Calculated properties

phonons at Γ and the response to a field (r2SCAN) run on Cu4MgNb2Te8 (copper magnesium niobium telluride) (space group C222, #21), temperature: 600, bands: hse06, carriers: holes, doping: 19 finished: static dielectric constant used in AMSET = 8.2, effective energy of the polar optical phonons = 21 meV
r2SCAN+U run on Tl5V3O12 (space group Ia-3d) finished: atomic volume = 15.4 Å³ per atom
HSE06 run on boron monosulfide (space group P2/m, #10) finished: calculated lowest direct bandgap = 3.00 eV
r2SCAN run on Ni3H2Se (space group P4/nmm, #129) finished: theoretical density = 6.90 g/cm³, cohesive energy Ec = 3.64 eV atom⁻¹, N(EF) = 0.647 per eV per atom
r2SCAN run on Sc3SiCl3 (space group I4132, #214) finished: r.m.s. velocity on the Fermi surface = 2.84 10⁵ m/s, plasma frequency ωp along a = 1.86 eV, ħω_p,b = 1.86 eV, plasma frequency along the c axis = 1.86 eV
r2SCAN run on Tb2MgGe2 (terbium magnesium germanide) (space group P4/mbm, #127) finished: plasma energy ħω_p (r2SCAN) = 2.68 eV, r2SCAN square-wire resistivity ρ (w = 8 nm, T = 300 K) = 44.5 μΩ-cm, phonon contribution to the resistivity at 77 K (Ziman formula, r2SCAN meta-GGA) = 6.26 μΩ-cm, Drude relaxation time at 300 K (r2SCAN) = 17.6 fs, phonon-limited TCR at 300 K = 0.359 % per K, r2SCAN electrical resistivity anisotropy ratio (max/min) = 1.70
r2SCAN+rVV10 run on Cs-Au-Tl-In compound Cs8AuTl6In5 (space group R-3c, #167) finished: atomic volume = 44.6 Å³ per atom
r2SCAN run on Os-Ti-Al compound Os2TiAl (space group P4/mmm, #123), (211) surface finished: work function Φ = 4.45 eV
r2SCAN run on Y3Si6N11 (space group P4bm, #100) finished: atomic volume = 11.9 Å³ per atom
r2SCAN run on HfMo3O8 (space group P3m1) finished: total magnetic moment per atom = 0.00 μ_B/atom
r2SCAN run on K2Pd (space group I4/mmm) finished: formation energy per atom = 0.18 eV atom⁻¹
r2SCAN+rVV10 run on LiSi3As3 (space group Pnma, #62) finished: shear modulus = 23 GPa, elastic modulus (E) = 55 GPa
r2SCAN+rVV10 run on Sr2AuTe (space group Cmcm) finished: theoretical density = 6.22 g/cm³, ΔE vs. competing phases = 91 meV per atom, cohesive energy Ec = 3.87 eV atom⁻¹, N(EF) = 0.43 per eV per atom
Boltzmann equation in r2SCAN+U run on CuZn2(AsO4)2 (space group P-1, #2) (remark: without scattering by spins) finished: κL,max/κL,min at 300 K from the r²SCAN+U phonon BTE = 2.05, lattice thermal conductivity along the least conductive direction at 300 K (r2SCAN+U) = 3.70 W m-1 K-1, r2SCAN+U BTE lattice thermal conductivity κ_lat at 300 K, averaged over x, y and z = 5.80 W m-1 K-1
r2SCAN run on GaAlI4 (space group P212121) finished: atomic volume = 43.9 Å³ per atom
r2SCAN run on Ti2GeN (space group P63/mmc, #194) finished: incompressibility = 180 GPa
r2SCAN run on IrGeP (space group Pmn21, #31) finished: formation energy per atom = -0.54 eV atom⁻¹
r2SCAN run on calcium metatantalate (space group C2/m, #12) finished: theoretical density = 6.68 g/cm³, cohesive energy Ec = 7.14 eV atom⁻¹
r2SCAN+rVV10 run on Ag2HgGeSe3S(001) surface (space group Cm, #8) finished: surface energy γ = 0.37 J m⁻²
Meep, on PBEsol run on LiIr2SnGe2 (space group P63/mmc), gap: HSE06 finished: mask's best-focus shift between two pitches = 6.5 nm, dense L/S contrast of the mask = 93.0 %
r2SCAN run on carborundum (space group Cmc21, #36) finished: total magnetic moment per atom = 0.00 μ_B/atom
r2SCAN+U run on GdNi14O16 (gadolinium nickel oxide) (space group P4/mmm, #123) finished: incompressibility = 187 GPa
r2SCAN run on CoTiN2 (cobalt titanium nitride) (space group C2/m, #12) finished: formation energy per atom = -0.86 eV atom⁻¹
HSE06 run on NaCaTmS3 (sodium calcium thulium sulfide) (space group C2/m, #12) (remark: 4f levels left out) finished: calculated lowest direct bandgap = 3.82 eV, calculated Eg (with SOC) = 3.23 eV